- low-cristobalite SiO₂(101) (NH₂ coverage: 4.9 nm⁻²), band of the C-H stretch of CH3 bonded to N (mixed with the antisymmetric C-H stretch of CH3 bonded to C; the higher in wavenumber of 2 such; 2 modes per cell) at the reacting site after the step N-H* + Hf(NEtMe)4 → N-Hf(NEtMe)3* + HNEtMe, computational cell 1.6 nm² in area: DFT-PBEsol (remark: one of several forms of this termination; the product may have lower forms) average bond length for the stretching mode 1.104 Å
- gas-phase reaction [GaMe2I]2 → 2 GaMe2I: CCSD(T)//PBE0-D3(BJ) ΔH_298K of dissociation 95.8 kJ mol⁻¹